Calculations on the gas-phase ligand exchange CrO2Cl2 + SiH2I2 → CrO2ClI + SiH2ClI with ωB97X-D3(BJ) yield a length of the newly formed Cr–I bond in the first product of 2.45 Å, a MBO(Cr–I) for the new bond in the first product of 1.16, a first product's Hirshfeld charge on chromium of 0.63 e, a length of the new silicon–chlorine bond in the second reaction product of 2.04 Å, a Mayer bond order (MBO) of the newly formed Si–Cl bond in the second product of 1.18 and a net charge on Si in the second product from Hirshfeld population analysis of 0.30 e.